Ti3NbGe5Si3 (P2) was studied in TM, where its mean density of states in a window of roughly ±0.4 eV centred on EF equals 0.315 states/eV per atom.

Sc2HfZr2Co2 (P1) was studied in PBEsol, where its mean density of states in a window of roughly ±0.4 eV centred on EF equals 1.130 states/eV per atom and its enthalpy of mixing ΔH_mix from the C2/m end members Sc2Zr3Co2 and Sc2Hf3Co2 equals 0.983 meV atom⁻¹.

Co2Ag3Cu2 (Cm) was studied in r2SCAN, where its mean density of states in a window of roughly ±0.4 eV centred on EF equals 0.532 states/eV per atom, its near-EF spin polarization equals -50.84 % and its largest local magnetic moment (spin contribution) equals 2.004 μ_B.

Ga on the Al site (next to 9 Al and 3 Cu) in CoCuAl4 (P3m1) (1 out of 16) was studied in HSE06 (remark: doubtful: the cells may be in different spin or electronic states, so their differences needn't come from the stated change), where its mean density of states in a window of roughly ±0.4 eV centred on EF equals 0.311 states/eV per atom, its near-EF spin polarization equals -11.98 %, its total spin moment per cell equals 6.568 μ_B and its largest local magnetic moment (spin contribution) equals 1.843 μ_B.

Within mBEEF, a neutral Ti-on-Te antisite (next to 3 Mn) in TiMnTe4 (P-3m1) (24-atom cell) (remark: doubtful) is found to have a mean density of states in a window of roughly ±0.4 eV centred on EF of 0.440 states/eV per atom, a near-EF spin polarization of 35.64 %, a total spin moment per cell of 12.11 μ_B and a largest local magnetic moment (spin contribution) of 3.669 μ_B.

Nb on the Ta site in Ta3Al (Pm-3n) (1 out of 24) was studied in r2SCAN, where its mean density of states in a window of roughly ±0.4 eV centred on EF equals 1.124 states/eV per atom.

La2Pt3InGe4 (P-4m2) was studied in AM05, where its mean density of states in a window of roughly ±0.4 eV centred on EF equals 0.342 states/eV per atom.

Neutral Ni on the Ge site (site 2 of 4) in Pt3Ni5Ge5Si3 (Cm) (supercell size: 32 atoms) was studied in N12 (remark: doubtful: the average over energy may be far from the value at the Fermi level itself, and can even change the other way), where its mean density of states in a window of roughly ±0.4 eV centred on EF equals 0.434 states/eV per atom.

MnCo4Ga3 (R-3m) was studied in r2SCAN, where its mean density of states in a window of roughly ±0.4 eV centred on EF equals 0.585 states/eV per atom and its largest local magnetic moment (spin contribution) equals 3.151 μ_B.

Mo on the Ti site in Ti2WNi (Fm-3m) (1 out of 16) was studied in r2SCAN+SOC, where its mean density of states in a window of roughly ±0.4 eV centred on EF equals 0.659 states/eV per atom.

ZrW2 (P63/mmc) was studied in rMS-RPBEl, where its mean density of states in a window of roughly ±0.4 eV centred on EF equals 0.571 states/eV per atom.

Within PBEsol, a neutral Mg monovacancy in MgY3Ag4 (P4/mmm) (supercell size: 32 atoms) is found to have a mean density of states in a window of roughly ±0.4 eV centred on EF of 0.762 states/eV per atom.

Within HSE06, a neutral O interstitial in Ba5InGa2 (I4/mcm) (32-atom cell) is found to have a mean density of states in a window of roughly ±0.4 eV centred on EF of 0.754 states/eV per atom.

Within r2SCAN, a neutral Ca monovacancy in CaLa3Se4 (Pm-3m) (supercell size: 32 atoms) (remark: doubtful) is found to have a mean density of states in a window of roughly ±0.4 eV centred on EF of 0.456 states/eV per atom.

Within LDA, YScAsSe (R3m) is found to have a mean density of states in a window of roughly ±0.4 eV centred on EF of 0.470 states/eV per atom.

A neutral Ti monovacancy in TiMnGaC (P-6m2) (supercell size: 32 atoms) was studied in r2SCAN+rVV10, where its mean density of states in a window of roughly ±0.4 eV centred on EF equals 0.492 states/eV per atom, its near-EF spin polarization equals 9.27 %, its total spin moment per cell equals 16.86 μ_B and its largest local magnetic moment (spin contribution) equals 2.529 μ_B.